Computed values

At the r2SCAN meta-GGA level, an O atom (bonded to 1 In and 2 Ga at 1.82 to 2.14 Å) in amorphous In-Ga oxide (In:Ga = 1:2) (defect-free, quenched sample 6) (remark: such values missed their lab check; a learned potential made the glass) shows a quadrupole coupling C_Q of ¹⁷O of 4.28 MHz and a field-gradient asymmetry η of 0.47. According to HSE06 on r2SCAN geometries, an O atom (bonded to 2 Ga and 1 Zn; 3.99 Å from the defect) at interstitial H (charge +1; as a hydroxyl; nearest metals Ga at 2.3 Å, Ga at 2.4 Å, Ga at 2.6 Å, Zn at 2.6 Å and Ga at 3.1 Å) in amorphous ternary oxide containing gallium and zinc in a mole ratio of 5 to 1 (remark: such values missed their lab check; a learned potential made the glass) has a quadrupole coupling C_Q of ¹⁷O of 5.82 MHz. According to HSE06 on r2SCAN geometries, an O atom (bonded to 2 Ga and 1 Zn; 2.84 Å from the defect) at interstitial H (charge +1; as a hydroxyl; nearest metals Zn at 2.5 Å, Zn at 2.5 Å, In at 2.7 Å, In at 2.7 Å and In at 2.7 Å) in a-In–Ga–Zn–O with cation ratio In:Ga:Zn = 1:1:2 (remark: such values missed their lab check; a learned potential made the glass; includes a lasting rearrangement of the glass) has a quadrupole coupling C_Q of ¹⁷O of 4.89 MHz. According to HSE06 on r2SCAN geometries, an O atom (bonded to 1 Ga and 2 Zn; 1.68 Å from the defect) at interstitial H (charge +1; as a hydroxyl; nearest metals Zn at 2.3 Å, Zn at 2.3 Å, Zn at 2.4 Å, Zn at 2.6 Å and Zn at 2.9 Å) in amorphous ternary oxide containing gallium and zinc in a mole ratio of 1 to 5 (remark: such values missed their lab check; a learned potential made the glass) has a quadrupole coupling C_Q of ¹⁷O of 3.99 MHz. At the HSE06 on r2SCAN geometries level, an O atom (bonded to 1 In and 3 Ga at 1.91 to 2.55 Å) in amorphous ternary oxide containing indium and gallium in a mole ratio of 1 to 5 (pristine, quenched model 5) (remark: such values missed their lab check; a learned potential made the glass) shows a quadrupole coupling C_Q of ¹⁷O of 2.52 MHz. At the HSE06 on r2SCAN geometries level, an O atom (bonded to 1 In and 3 Zn at 1.99 to 2.12 Å) in amorphous In-Zn oxide (In:Zn = 1:5) (defect-free, quenched sample 6) (remark: such values missed their lab check; a learned potential made the glass) shows a quadrupole coupling C_Q of ¹⁷O of -3.18 MHz. According to LAK on r2SCAN geometries, an O atom (bonded to 2 Ga and 1 Zn; 2.81 Å from the defect) at an O vacancy with one H 3.1 Å away (charge -1; as H on metal; the missing O was bonded to 3 Ga; the metals nearest to the vacant site are Ga at 1.6 Å, Ga at 2.3 Å, Ga at 2.6 Å, Ga at 3.0 Å and Zn at 3.2 Å) in a-In–Ga–Zn–O with cation ratio In:Ga:Zn = 1:4:1 (remark: such values missed their lab check; a learned potential made the glass; it may ionize in a larger cell; metals trap two of the electrons, and in HSE06 such forms are almost never as stable as charge +1; includes a lasting rearrangement of the glass) has a quadrupole coupling C_Q of ¹⁷O of 5.33 MHz. According to LAK on r2SCAN geometries, an O atom (bonded to 3 Ga; 2.62 Å from the defect) at an O vacancy holding two H (charge 0; as two H on metals; the missing O was bonded to 3 Ga; nearest metals Ga at 1.8 Å, Ga at 1.9 Å, Ga at 2.0 Å, Ga at 2.8 Å and Ga at 3.2 Å) in amorphous-phase Ga2O3 (remark: such values missed their lab check; a learned potential made the glass) has a quadrupole coupling C_Q of ¹⁷O of 4.97 MHz. According to r2SCAN meta-GGA, an O atom (bonded to 2 In and 2 Zn; 3.75 Å from the defect) at interstitial H (charge -1; as a hydroxyl; nearest metals Ga at 2.3 Å, Zn at 2.4 Å, Zn at 2.7 Å, In at 2.8 Å and Ga at 2.8 Å) in amorphous In-Ga-Zn oxide (In:Ga:Zn = 1:3:2) (remark: such values missed their lab check; a learned potential made the glass; metals trap two of the electrons, and in HSE06 such forms are almost never as stable as charge +1; includes a lasting rearrangement of the glass; the sign means little, as η is near 1) has a quadrupole coupling C_Q of ¹⁷O of 1.76 MHz and a field-gradient asymmetry η of 0.99. According to HSE06 on r2SCAN geometries, an O atom (bonded to 3 Ga; 2.99 Å from the defect) at an O vacancy holding one H (charge +1; as H on metal; the missing O was bonded to 1 Ga and 2 Zn; nearest metals Ga at 1.8 Å, Zn at 1.9 Å, Zn at 2.6 Å, Zn at 3.4 Å and Ga at 3.4 Å) in amorphous Ga-Zn oxide (Ga:Zn = 1:2) (remark: such values missed their lab check; a learned potential made the glass) has a quadrupole coupling C_Q of ¹⁷O of 6.02 MHz. At the LAK on r2SCAN geometries level, an O atom (bonded to 2 Ga and 1 Zn; 3.63 Å from the defect) at interstitial H (charge -1; as a hydroxyl; nearest metals Ga at 2.4 Å, Ga at 2.5 Å, In at 3.1 Å, Ga at 3.3 Å and Ga at 3.3 Å) in a-In–Ga–Zn–O with cation ratio In:Ga:Zn = 1:2:1 (remark: such values missed their lab check; a learned potential made the glass; metals trap two of the electrons, and in HSE06 such forms are almost never as stable as charge +1; includes a lasting rearrangement of the glass) shows a quadrupole coupling C_Q of ¹⁷O of 5.72 MHz. At the LAK on r2SCAN geometries level, an O atom (bonded to 2 In and 2 Zn; 2.67 Å from the defect) at an O vacancy holding two H (charge 0; as two H on metals; the missing O was bonded to 4 In; nearest metals In at 2.2 Å, In at 2.3 Å, In at 2.4 Å, In at 2.8 Å and Zn at 3.0 Å) in a-In–Ga–Zn–O with cation ratio In:Ga:Zn = 2:1:3 (remark: such values missed their lab check; a learned potential made the glass) shows a quadrupole coupling C_Q of ¹⁷O of -1.48 MHz.